Computed values

Ba3Sc2TaO9 in #164 was studied in r²SCAN, where its plasma frequency ωp equals 1.28 eV, its √⟨v_F²⟩ equals 1.76 ×10⁵ m/s, its ρ0λ product equals 55.8 ×10⁻¹⁶ Ω m², its minimum plasma frequency equals 0.67 eV, its ħω_p (max) equals 1.49 eV and its ρλ product along the best axis equals 41.2 ×10⁻¹⁶ Ω m². Within r²SCAN, Pd8Au3 in #12 (remark: metallic, and in good metals electrons carry most of the heat) is found to have a Pugh's ductility index (B/G) of 4.05, a speed of longitudinal sound waves of 4.08 km/s, a speed of sound (transverse waves) of 1.76 km/s, an average sound speed v_avg of 1.99 km/s, a ΘD of 237 K and a κL,min of 0.68 W m-1 K-1. Within r2SCAN+rVV10, NaAlTeS in #9 is found to have an Al quadrupolar coupling constant CQ (absolute value) of 5.78 MHz, a highest-frequency Al NQR line of 1.72 MHz, a Te-site Vzz of 23.8 ×10²¹ V/m², an EFG asymmetry (Te) of 0.88, a S-site Vzz of 6.05 ×10²¹ V/m² and an EFG asymmetry (S) of 0.87. Sr2CuSn3 in #69 was studied in r²SCAN, where its real part ε1 of the complex permittivity for 633 nm light equals 5.7 and its ε″(633 nm) equals 24.